Calculated properties

According to PBE+D3(BJ), a sheet of NbMoSe4 (Pmma) (2 layers) has a mean NN distance of 2.551 Å, a thickness d from the bottommost to the topmost atom of 9.713 Å and an average interlayer spacing of 6.304 Å.